Relaxed structures from a DFT study of SiH4 adsorbed on Si-terminated IrSi(011) (axes b < a < c) precovered with 2.5 CH2CHCH2 per nm²

They can include metastable forms and reference structures, such as a clean host or a free molecule. Learned potentials proposed many of the starting structures, and made any amorphous part.

A slab (C12H24Ir48Si49), relaxed in rev-vdW-DF2 with the first 48 atoms held:
133
Lattice="13.176 0 0 -5.5698 11.9409 0 0 0 25" pbc="T T F"
Si 6.923 2.416 6
Si -0.296 2.818 6
Si 2.237 5.401 6
Si 8.194 5.803 6
Si -2.449 8.386 6
Si 3.507 8.788 6
Si 6.04 11.371 6
Si -1.179 11.774 6
Ir 0.398 0.6 6.788
Ir 4.62 2.107 6.788
Ir 8.888 3.585 6.788
Ir -0.066 5.092 6.788
Ir 4.201 6.571 6.788
Ir 8.423 8.078 6.788
Ir -0.485 9.556 6.788
Ir 3.737 11.063 6.788
Ir 6.696 0.194 7.05
Ir 10.963 1.672 7.05
Ir 2.009 3.179 7.05
Ir 6.277 4.657 7.05
Ir -2.677 6.164 7.05
Ir 1.59 7.643 7.05
Ir 5.812 9.15 7.05
Ir -3.096 10.628 7.05
Si 2.703 0.961 7.837
Si 8.66 1.364 7.837
Si 11.193 3.947 7.837
Si 3.973 4.349 7.837
Si 6.506 6.932 7.837
Si -0.713 7.334 7.837
Si 1.82 9.917 7.837
Si 7.777 10.319 7.837
Si 12.434 0.724 8.916
Si 5.215 1.126 8.916
Si 7.747 3.709 8.916
Si 0.528 4.111 8.916
Si 3.061 6.694 8.916
Si 9.018 7.096 8.916
Si -1.625 9.68 8.916
Si 4.331 10.082 8.916
Ir 10.131 0.415 9.704
Ir 1.222 1.894 9.704
Ir 5.444 3.401 9.704
Ir 9.712 4.879 9.704
Ir 0.758 6.386 9.704
Ir 5.025 7.864 9.704
Ir -3.929 9.371 9.704
Ir 0.339 10.849 9.704
Ir 7.506 1.493 9.887
Ir 11.792 2.958 9.925
Ir 2.823 4.48 9.92
Ir 7.114 5.941 9.88
Ir -1.867 7.466 9.884
Ir 2.429 8.932 9.927
Ir 6.627 10.45 9.927
Ir -2.257 11.912 9.883
Si 3.501 2.266 10.699
Si 9.486 2.636 10.735
Si -1.201 5.268 10.664
Si 4.839 5.62 10.663
Si 7.296 8.236 10.701
Si 0.14 8.603 10.7
Si 2.602 11.24 10.681
Si -4.53 11.585 10.67
Si 0.106 2.014 11.877
Si 6.063 2.405 11.899
Si 8.56 4.984 11.9
Si 1.355 5.436 11.882
Si 3.912 7.997 11.887
Si -3.332 8.371 11.897
Si -0.798 10.972 11.899
Si 5.16 11.388 11.878
Ir 6.795 0.186 12.512
Ir 6.219 4.725 12.47
Ir -2.591 6.148 12.487
Ir -3.132 10.694 12.486
Ir 10.969 1.737 12.566
Ir 2.073 3.2 12.553
Ir -0.567 4.224 12.624
Ir 3.635 5.744 12.633
Ir 1.588 7.721 12.579
Ir 5.889 9.168 12.58
Ir 3.229 10.195 12.649
Ir 7.446 11.702 12.64
Ir 4.122 1.234 12.677
Ir 7.918 7.19 12.67
Ir -1.063 8.726 12.672
Ir 8.332 2.759 12.774
Si 1.829 0.885 13.541
Si 4.358 3.519 13.548
Si -0.401 6.506 13.544
Si 8.187 9.476 13.549
Si 9.015 0.507 13.571
Si 10.326 3.968 13.566
Si 5.629 6.853 13.55
Si 0.894 9.928 13.558
C 10.978 1.742 14.79
H 7.91 2.936 14.758
C 2.077 3.15 14.788
C 1.504 7.733 14.821
C 5.946 9.09 14.823
H 11.987 1.388 15.035
H 1.27 3.846 15.051
H 2.503 7.376 15.097
H 5.191 9.834 15.102
C 9.911 0.733 15.239
C 1.752 1.719 15.241
C 3.451 3.656 15.233
C 0.408 6.747 15.244
C 10.774 3.197 15.255
C 5.532 7.678 15.255
C 1.271 9.185 15.271
C 7.359 9.509 15.264
H 3.422 4.724 15.515
H 4.81 11.719 15.528
H -1.455 3.637 15.612
H 0.836 5.798 15.607
H 4.501 7.658 15.644
H 0.752 1.646 15.698
H 2.19 9.64 15.678
H 7.376 10.538 15.662
H 5.971 1.885 15.844
H 2.486 1.314 15.956
Si 6.999 2.951 15.991
H -0.265 7.143 16.021
H 6.197 7.236 16.013
H 7.797 8.832 16.014
H 0.465 9.284 16.015
H 9.297 1.075 16.085
H 3.872 3.082 16.073
H 10.024 3.301 16.054
H 6.379 4.3 16.129
H 7.846 2.671 17.191

A slab (C12H24Ir48Si49), relaxed in rev-vdW-DF2 with the first 48 atoms held:
133
Lattice="13.176 0 0 -5.5698 11.9409 0 0 0 25" pbc="T T F"
Si 6.923 2.416 6
Si -0.296 2.818 6
Si 2.237 5.401 6
Si 8.194 5.803 6
Si -2.449 8.386 6
Si 3.507 8.788 6
Si 6.04 11.371 6
Si -1.179 11.774 6
Ir 0.398 0.6 6.788
Ir 4.62 2.107 6.788
Ir 8.888 3.585 6.788
Ir -0.066 5.092 6.788
Ir 4.201 6.571 6.788
Ir 8.423 8.078 6.788
Ir -0.485 9.556 6.788
Ir 3.737 11.063 6.788
Ir 6.696 0.194 7.05
Ir 10.963 1.672 7.05
Ir 2.009 3.179 7.05
Ir 6.277 4.657 7.05
Ir -2.677 6.164 7.05
Ir 1.59 7.643 7.05
Ir 5.812 9.15 7.05
Ir -3.096 10.628 7.05
Si 2.703 0.961 7.837
Si 8.66 1.364 7.837
Si 11.193 3.947 7.837
Si 3.973 4.349 7.837
Si 6.506 6.932 7.837
Si -0.713 7.334 7.837
Si 1.82 9.917 7.837
Si 7.777 10.319 7.837
Si 12.434 0.724 8.916
Si 5.215 1.126 8.916
Si 7.747 3.709 8.916
Si 0.528 4.111 8.916
Si 3.061 6.694 8.916
Si 9.018 7.096 8.916
Si -1.625 9.68 8.916
Si 4.331 10.082 8.916
Ir 10.131 0.415 9.704
Ir 1.222 1.894 9.704
Ir 5.444 3.401 9.704
Ir 9.712 4.879 9.704
Ir 0.758 6.386 9.704
Ir 5.025 7.864 9.704
Ir -3.929 9.371 9.704
Ir 0.339 10.849 9.704
Ir 7.513 1.495 9.922
Ir -1.371 2.955 9.884
Ir 2.827 4.479 9.922
Ir 7.119 5.941 9.885
Ir -1.86 7.465 9.923
Ir 2.432 8.926 9.885
Ir 6.63 10.45 9.922
Ir -2.254 11.911 9.885
Si 3.493 2.266 10.7
Si 9.534 2.631 10.68
Si -1.194 5.251 10.7
Si 4.848 5.615 10.68
Si 7.298 8.235 10.7
Si 0.161 8.6 10.682
Si 2.61 11.221 10.698
Si -4.525 11.586 10.68
Si 0.101 2.011 11.905
Si 6.042 2.417 11.886
Si 8.591 4.998 11.906
Si 1.355 5.401 11.885
Si 3.901 7.98 11.904
Si -3.331 8.386 11.886
Si -0.783 10.967 11.906
Si 5.158 11.372 11.884
Ir 10.934 1.745 12.501
Ir 6.248 4.731 12.502
Ir 1.561 7.715 12.505
Ir -3.127 10.701 12.502
Ir 6.769 0.21 12.565
Ir 8.317 2.746 12.643
Ir 2.082 3.192 12.569
Ir 3.63 5.729 12.643
Ir -2.603 6.179 12.571
Ir -1.055 8.716 12.646
Ir 5.882 9.163 12.562
Ir 7.433 11.701 12.644
Ir 4.111 1.229 12.67
Ir -0.575 4.213 12.669
Ir 7.914 7.2 12.673
Ir 3.227 10.185 12.669
Si 9.065 0.531 13.547
Si -0.307 6.499 13.548
Si 8.173 9.486 13.549
Si 1.82 0.892 13.557
Si 4.378 3.516 13.55
Si 10.309 3.877 13.557
Si 5.621 6.862 13.555
Si 0.937 9.85 13.557
C 6.821 0.178 14.807
C 2.131 3.151 14.813
C -2.546 6.135 14.816
C 5.919 9.129 14.803
H 6.118 0.981 15.068
H 1.42 3.946 15.075
H 9.931 6.94 15.081
H 5.209 9.926 15.063
C 1.637 1.765 15.237
C 10.118 4.754 15.235
C 5.423 7.744 15.228
C 0.741 10.739 15.228
C 8.25 0.515 15.266
C 3.559 3.502 15.269
C -1.113 6.462 15.27
C 7.345 9.476 15.264
H 0.565 1.781 15.495
H 9.042 4.782 15.477
H 4.348 7.761 15.474
H -0.336 10.768 15.457
H 8.306 1.512 15.734
H 3.607 4.503 15.729
H -1.046 7.452 15.749
H -2.548 9.525 15.727
H 7.393 10.476 15.728
H 3.978 2.767 15.974
H -0.697 5.707 15.957
H 7.752 8.735 15.971
H 3.094 11.711 15.966
H 2.199 1.327 16.077
H 10.664 4.312 16.083
H 5.976 7.312 16.077
H 1.276 10.303 16.087
Si -2.682 9.581 17.214
H -3.406 10.828 17.597
H -3.447 8.394 17.695
H -1.329 9.581 17.84

A slab (C12H24Ir48Si49), relaxed in rev-vdW-DF2 with the first 48 atoms held:
133
Lattice="13.176 0 0 -5.5698 11.9409 0 0 0 25" pbc="T T F"
Si 6.923 2.416 6
Si -0.296 2.818 6
Si 2.237 5.401 6
Si 8.194 5.803 6
Si -2.449 8.386 6
Si 3.507 8.788 6
Si 6.04 11.371 6
Si -1.179 11.774 6
Ir 0.398 0.6 6.788
Ir 4.62 2.107 6.788
Ir 8.888 3.585 6.788
Ir -0.066 5.092 6.788
Ir 4.201 6.571 6.788
Ir 8.423 8.078 6.788
Ir -0.485 9.556 6.788
Ir 3.737 11.063 6.788
Ir 6.696 0.194 7.05
Ir 10.963 1.672 7.05
Ir 2.009 3.179 7.05
Ir 6.277 4.657 7.05
Ir -2.677 6.164 7.05
Ir 1.59 7.643 7.05
Ir 5.812 9.15 7.05
Ir -3.096 10.628 7.05
Si 2.703 0.961 7.837
Si 8.66 1.364 7.837
Si 11.193 3.947 7.837
Si 3.973 4.349 7.837
Si 6.506 6.932 7.837
Si -0.713 7.334 7.837
Si 1.82 9.917 7.837
Si 7.777 10.319 7.837
Si 12.434 0.724 8.916
Si 5.215 1.126 8.916
Si 7.747 3.709 8.916
Si 0.528 4.111 8.916
Si 3.061 6.694 8.916
Si 9.018 7.096 8.916
Si -1.625 9.68 8.916
Si 4.331 10.082 8.916
Ir 10.131 0.415 9.704
Ir 1.222 1.894 9.704
Ir 5.444 3.401 9.704
Ir 9.712 4.879 9.704
Ir 0.758 6.386 9.704
Ir 5.025 7.864 9.704
Ir -3.929 9.371 9.704
Ir 0.339 10.849 9.704
Ir 7.509 1.491 9.889
Ir 11.793 2.962 9.929
Ir 2.822 4.474 9.916
Ir 7.113 5.938 9.88
Ir -1.847 7.496 9.94
Ir 2.442 8.935 9.875
Ir 6.627 10.452 9.927
Ir -2.258 11.908 9.881
Si 3.501 2.26 10.699
Si 9.489 2.631 10.735
Si -1.19 5.258 10.671
Si 4.837 5.62 10.659
Si 7.286 8.235 10.698
Si 0.171 8.611 10.68
Si 2.616 11.221 10.693
Si -4.53 11.589 10.673
Si 0.103 2.014 11.883
Si 6.054 2.393 11.901
Si 8.536 4.97 11.896
Si 1.36 5.409 11.882
Si 3.905 7.986 11.896
Si -3.381 8.347 11.879
Si -0.809 10.928 11.92
Si 5.149 11.387 11.883
Ir 1.55 7.736 12.443
Ir 6.789 0.167 12.486
Ir 6.205 4.716 12.47
Ir -2.609 6.113 12.451
Ir -3.155 10.679 12.485
Ir 10.964 1.744 12.569
Ir 2.076 3.189 12.557
Ir 3.618 5.737 12.622
Ir 5.882 9.166 12.577
Ir 7.431 11.7 12.64
Ir 4.12 1.208 12.668
Ir -0.561 4.232 12.658
Ir 7.895 7.172 12.665
Ir -1.146 8.639 12.673
Ir 3.236 10.182 12.69
Ir 8.317 2.746 12.766
Si 1.827 0.875 13.543
Si 4.354 3.504 13.546
Si -0.34 6.495 13.546
Si 8.166 9.469 13.549
Si 0.963 9.85 13.516
Si 9.012 0.506 13.569
Si 10.308 3.962 13.569
Si 5.609 6.846 13.552
C 10.96 1.748 14.798
H 7.873 2.915 14.775
C 2.084 3.149 14.794
C 5.927 9.088 14.819
C -0.861 8.675 14.907
H 11.967 1.391 15.043
H 1.302 3.875 15.055
H -1.893 8.968 15.145
H 5.206 9.868 15.091
C 9.89 0.741 15.243
C 1.72 1.725 15.238
C 3.472 3.615 15.241
C 5.442 7.697 15.239
C 0.174 9.726 15.245
C 10.755 3.201 15.264
C -0.531 7.239 15.303
C 7.353 9.449 15.271
H 4.377 7.712 15.521
H -0.287 10.702 15.47
H 4.785 11.728 15.54
H -1.474 3.644 15.615
H 3.466 4.673 15.556
H 0.702 1.672 15.654
H 7.398 10.45 15.73
H -1.38 6.754 15.811
H 5.996 1.832 15.927
H 0.374 7.157 15.923
H 2.417 1.313 15.985
Si 6.993 2.933 16.028
H 7.779 8.716 15.976
H 9.271 1.087 16.085
H 3.889 3.004 16.055
H 10.006 3.305 16.064
H 6.333 4.264 16.146
H 6.024 7.251 16.061
H 0.863 9.445 16.056
H 7.867 2.708 17.221

A slab (C12H24Ir48Si49), relaxed in rev-vdW-DF2 with the first 48 atoms held:
133
Lattice="13.176 0 0 -5.5698 11.9409 0 0 0 25" pbc="T T F"
Si 6.923 2.416 6
Si -0.296 2.818 6
Si 2.237 5.401 6
Si 8.194 5.803 6
Si -2.449 8.386 6
Si 3.507 8.788 6
Si 6.04 11.371 6
Si -1.179 11.774 6
Ir 0.398 0.6 6.788
Ir 4.62 2.107 6.788
Ir 8.888 3.585 6.788
Ir -0.066 5.092 6.788
Ir 4.201 6.571 6.788
Ir 8.423 8.078 6.788
Ir -0.485 9.556 6.788
Ir 3.737 11.063 6.788
Ir 6.696 0.194 7.05
Ir 10.963 1.672 7.05
Ir 2.009 3.179 7.05
Ir 6.277 4.657 7.05
Ir -2.677 6.164 7.05
Ir 1.59 7.643 7.05
Ir 5.812 9.15 7.05
Ir -3.096 10.628 7.05
Si 2.703 0.961 7.837
Si 8.66 1.364 7.837
Si 11.193 3.947 7.837
Si 3.973 4.349 7.837
Si 6.506 6.932 7.837
Si -0.713 7.334 7.837
Si 1.82 9.917 7.837
Si 7.777 10.319 7.837
Si 12.434 0.724 8.916
Si 5.215 1.126 8.916
Si 7.747 3.709 8.916
Si 0.528 4.111 8.916
Si 3.061 6.694 8.916
Si 9.018 7.096 8.916
Si -1.625 9.68 8.916
Si 4.331 10.082 8.916
Ir 10.131 0.415 9.704
Ir 1.222 1.894 9.704
Ir 5.444 3.401 9.704
Ir 9.712 4.879 9.704
Ir 0.758 6.386 9.704
Ir 5.025 7.864 9.704
Ir -3.929 9.371 9.704
Ir 0.339 10.849 9.704
Ir 7.513 1.494 9.923
Ir -1.371 2.955 9.885
Ir 2.827 4.479 9.922
Ir 7.119 5.941 9.885
Ir -1.859 7.465 9.921
Ir 2.432 8.926 9.884
Ir 6.63 10.45 9.922
Ir -2.254 11.911 9.885
Si 3.495 2.265 10.7
Si 9.534 2.63 10.682
Si -1.193 5.251 10.698
Si 4.848 5.615 10.68
Si 7.296 8.236 10.7
Si 0.161 8.601 10.68
Si 2.61 11.221 10.7
Si -4.525 11.586 10.68
Si 0.099 2.01 11.904
Si 6.042 2.416 11.886
Si 8.59 4.996 11.906
Si 1.355 5.402 11.885
Si 3.904 7.981 11.905
Si -3.331 8.388 11.885
Si -0.781 10.968 11.906
Si 5.158 11.371 11.885
Ir 10.934 1.745 12.505
Ir 6.246 4.731 12.502
Ir 1.561 7.716 12.502
Ir -3.125 10.701 12.502
Ir 6.77 0.209 12.571
Ir 8.318 2.745 12.647
Ir 2.079 3.193 12.563
Ir 3.63 5.73 12.645
Ir -2.604 6.181 12.565
Ir -1.056 8.717 12.643
Ir 5.885 9.163 12.569
Ir 7.433 11.7 12.643
Ir 4.111 1.23 12.672
Ir -0.576 4.215 12.669
Ir 7.914 7.2 12.67
Ir 3.228 10.183 12.669
Si 9.066 0.529 13.548
Si 4.371 3.516 13.548
Si -0.308 6.502 13.547
Si 1.818 0.892 13.556
Si 10.31 3.88 13.558
Si 5.623 6.862 13.557
Si 8.181 9.487 13.55
Si 0.936 9.848 13.558
C 6.827 0.167 14.816
C 2.119 3.159 14.804
C -2.553 6.15 14.806
C 5.934 9.123 14.813
H 6.131 0.974 15.08
H 1.413 3.958 15.065
H 9.922 6.954 15.067
H 5.223 9.918 15.074
C 1.619 1.774 15.229
C 10.112 4.771 15.227
C 5.44 7.736 15.236
C 0.741 10.728 15.234
C 8.261 0.489 15.271
C 3.547 3.501 15.265
C -1.123 6.485 15.266
C 7.362 9.473 15.268
H 0.543 1.794 15.471
H 9.033 4.801 15.453
H 4.368 7.752 15.494
H -0.336 10.758 15.47
H 3.598 4.497 15.734
H -1.066 7.481 15.735
H 7.41 10.474 15.728
H 8.33 1.478 15.753
H 6.842 3.539 15.755
H 3.954 2.755 15.966
H -0.711 5.739 15.965
H 7.78 8.738 15.974
H 3.106 11.672 15.955
H 2.169 1.341 16.079
H 10.644 4.336 16.089
H 6.001 7.298 16.077
H 1.282 10.287 16.086
Si 6.705 3.626 17.24
H 5.985 4.883 17.595
H 5.935 2.452 17.744
H 8.057 3.634 17.869

A slab (C12H24Ir48Si49), relaxed in rev-vdW-DF2 with the first 48 atoms held:
133
Lattice="13.176 0 0 -5.5698 11.9409 0 0 0 25" pbc="T T F"
Si 6.923 2.416 6
Si -0.296 2.818 6
Si 2.237 5.401 6
Si 8.194 5.803 6
Si -2.449 8.386 6
Si 3.507 8.788 6
Si 6.04 11.371 6
Si -1.179 11.774 6
Ir 0.398 0.6 6.788
Ir 4.62 2.107 6.788
Ir 8.888 3.585 6.788
Ir -0.066 5.092 6.788
Ir 4.201 6.571 6.788
Ir 8.423 8.078 6.788
Ir -0.485 9.556 6.788
Ir 3.737 11.063 6.788
Ir 6.696 0.194 7.05
Ir 10.963 1.672 7.05
Ir 2.009 3.179 7.05
Ir 6.277 4.657 7.05
Ir -2.677 6.164 7.05
Ir 1.59 7.643 7.05
Ir 5.812 9.15 7.05
Ir -3.096 10.628 7.05
Si 2.703 0.961 7.837
Si 8.66 1.364 7.837
Si 11.193 3.947 7.837
Si 3.973 4.349 7.837
Si 6.506 6.932 7.837
Si -0.713 7.334 7.837
Si 1.82 9.917 7.837
Si 7.777 10.319 7.837
Si 12.434 0.724 8.916
Si 5.215 1.126 8.916
Si 7.747 3.709 8.916
Si 0.528 4.111 8.916
Si 3.061 6.694 8.916
Si 9.018 7.096 8.916
Si -1.625 9.68 8.916
Si 4.331 10.082 8.916
Ir 10.131 0.415 9.704
Ir 1.222 1.894 9.704
Ir 5.444 3.401 9.704
Ir 9.712 4.879 9.704
Ir 0.758 6.386 9.704
Ir 5.025 7.864 9.704
Ir -3.929 9.371 9.704
Ir 0.339 10.849 9.704
Ir 7.513 1.495 9.921
Ir -1.371 2.955 9.884
Ir 2.827 4.479 9.922
Ir 7.119 5.941 9.885
Ir -1.86 7.465 9.923
Ir 2.432 8.926 9.885
Ir 6.63 10.45 9.922
Ir -2.254 11.911 9.885
Si 3.493 2.266 10.7
Si 9.534 2.631 10.68
Si -1.194 5.251 10.7
Si 4.848 5.615 10.68
Si 7.298 8.235 10.7
Si 0.161 8.6 10.683
Si 2.61 11.221 10.698
Si -4.525 11.586 10.68
Si 0.101 2.01 11.905
Si 6.041 2.417 11.885
Si 8.592 4.997 11.906
Si 1.354 5.401 11.885
Si 3.901 7.98 11.904
Si -3.331 8.386 11.887
Si -0.783 10.966 11.906
Si 5.158 11.372 11.884
Ir 10.934 1.745 12.501
Ir 6.248 4.73 12.502
Ir 1.561 7.715 12.505
Ir -3.127 10.701 12.502
Ir 6.769 0.21 12.565
Ir 8.317 2.746 12.643
Ir 2.081 3.192 12.568
Ir 3.63 5.729 12.642
Ir -2.602 6.179 12.572
Ir -1.055 8.716 12.647
Ir 5.881 9.163 12.562
Ir 7.433 11.701 12.644
Ir 4.111 1.229 12.67
Ir -0.576 4.212 12.668
Ir 7.914 7.2 12.673
Ir 3.227 10.185 12.669
Si 9.065 0.531 13.547
Si 4.377 3.516 13.55
Si -0.306 6.499 13.548
Si 8.173 9.486 13.548
Si 1.819 0.892 13.557
Si 10.309 3.876 13.557
Si 5.621 6.861 13.555
Si 0.937 9.85 13.558
C 6.821 0.179 14.807
C 2.131 3.153 14.812
C -2.544 6.134 14.817
C 5.919 9.129 14.802
H 6.118 0.982 15.067
H 1.422 3.95 15.073
H -3.238 6.943 15.083
H 5.21 9.926 15.062
C 1.634 1.768 15.235
C 10.113 4.755 15.234
C 5.421 7.744 15.228
C 0.741 10.74 15.228
C 8.25 0.515 15.266
C 3.559 3.501 15.268
C -1.109 6.453 15.272
C 7.345 9.475 15.264
H 0.561 1.785 15.49
H 9.036 4.786 15.469
H 4.346 7.761 15.472
H -0.337 10.77 15.455
H 8.306 1.512 15.734
H 3.608 4.501 15.73
H -2.531 9.502 15.726
H 7.393 10.474 15.729
H -1.038 7.438 15.761
H -0.694 5.69 15.95
H 3.977 2.764 15.972
H 7.751 8.732 15.97
H 3.093 11.712 15.965
H 2.192 1.33 16.079
H 10.653 4.312 16.087
H 5.973 7.312 16.078
H 1.275 10.304 16.088
Si -2.685 9.615 17.207
H -3.408 10.879 17.532
H -3.462 8.451 17.722
H -1.341 9.634 17.852

A slab (C12H24Ir48Si49), relaxed in rev-vdW-DF2 with the first 48 atoms held:
133
Lattice="13.176 0 0 -5.5698 11.9409 0 0 0 25" pbc="T T F"
Si 6.923 2.416 6
Si -0.296 2.818 6
Si 2.237 5.401 6
Si 8.194 5.803 6
Si -2.449 8.386 6
Si 3.507 8.788 6
Si 6.04 11.371 6
Si -1.179 11.774 6
Ir 0.398 0.6 6.788
Ir 4.62 2.107 6.788
Ir 8.888 3.585 6.788
Ir -0.066 5.092 6.788
Ir 4.201 6.571 6.788
Ir 8.423 8.078 6.788
Ir -0.485 9.556 6.788
Ir 3.737 11.063 6.788
Ir 6.696 0.194 7.05
Ir 10.963 1.672 7.05
Ir 2.009 3.179 7.05
Ir 6.277 4.657 7.05
Ir -2.677 6.164 7.05
Ir 1.59 7.643 7.05
Ir 5.812 9.15 7.05
Ir -3.096 10.628 7.05
Si 2.703 0.961 7.837
Si 8.66 1.364 7.837
Si 11.193 3.947 7.837
Si 3.973 4.349 7.837
Si 6.506 6.932 7.837
Si -0.713 7.334 7.837
Si 1.82 9.917 7.837
Si 7.777 10.319 7.837
Si 12.434 0.724 8.916
Si 5.215 1.126 8.916
Si 7.747 3.709 8.916
Si 0.528 4.111 8.916
Si 3.061 6.694 8.916
Si 9.018 7.096 8.916
Si -1.625 9.68 8.916
Si 4.331 10.082 8.916
Ir 10.131 0.415 9.704
Ir 1.222 1.894 9.704
Ir 5.444 3.401 9.704
Ir 9.712 4.879 9.704
Ir 0.758 6.386 9.704
Ir 5.025 7.864 9.704
Ir -3.929 9.371 9.704
Ir 0.339 10.849 9.704
Ir 7.513 1.495 9.921
Ir -1.371 2.955 9.884
Ir 2.827 4.479 9.922
Ir 7.119 5.941 9.885
Ir -1.86 7.465 9.923
Ir 2.432 8.926 9.885
Ir 6.63 10.45 9.922
Ir -2.254 11.911 9.885
Si 3.493 2.266 10.7
Si 9.534 2.631 10.68
Si -1.194 5.251 10.7
Si 4.848 5.615 10.68
Si 7.298 8.235 10.7
Si 0.161 8.6 10.682
Si 2.61 11.221 10.698
Si -4.525 11.586 10.68
Si 0.101 2.011 11.905
Si 6.042 2.417 11.885
Si 8.592 4.998 11.906
Si 1.355 5.401 11.885
Si 3.902 7.98 11.904
Si -3.331 8.386 11.887
Si -0.783 10.967 11.906
Si 5.158 11.372 11.884
Ir 10.934 1.745 12.501
Ir 6.248 4.731 12.502
Ir 1.561 7.715 12.505
Ir -3.127 10.701 12.502
Ir 6.769 0.21 12.565
Ir 8.317 2.746 12.643
Ir 2.082 3.192 12.569
Ir 3.63 5.729 12.643
Ir -2.603 6.179 12.572
Ir -1.055 8.716 12.647
Ir 5.882 9.163 12.563
Ir 7.434 11.701 12.644
Ir 4.112 1.229 12.67
Ir -0.575 4.212 12.668
Ir 7.914 7.2 12.673
Ir 3.227 10.185 12.669
Si 9.065 0.531 13.547
Si -0.306 6.499 13.548
Si 8.174 9.486 13.548
Si 1.82 0.892 13.557
Si 4.378 3.516 13.55
Si 10.309 3.876 13.557
Si 5.621 6.862 13.555
Si 0.937 9.85 13.558
C 6.821 0.179 14.807
C 2.131 3.152 14.813
C -2.545 6.134 14.817
C 5.92 9.129 14.803
H 6.117 0.981 15.067
H 1.419 3.945 15.075
H 9.934 6.94 15.082
H 5.212 9.926 15.063
C 1.639 1.764 15.237
C 10.117 4.754 15.234
C 5.422 7.744 15.228
C 0.743 10.74 15.228
C 8.25 0.518 15.266
C 3.558 3.505 15.268
C -1.111 6.458 15.271
C 7.347 9.474 15.265
H 0.568 1.779 15.498
H 9.041 4.782 15.475
H 4.347 7.762 15.473
H -0.334 10.768 15.459
H 8.305 1.516 15.731
H 3.604 4.507 15.725
H -2.533 9.509 15.73
H 7.396 10.473 15.73
H -1.043 7.447 15.754
H 3.977 2.772 15.977
H -0.695 5.7 15.954
H 7.753 8.731 15.969
H 3.093 11.716 15.967
H 2.204 1.326 16.076
H 10.662 4.311 16.084
H 5.975 7.312 16.078
H 1.279 10.304 16.087
Si -2.672 9.596 17.214
H -3.382 10.859 17.569
H -3.454 8.429 17.715
H -1.322 9.591 17.846
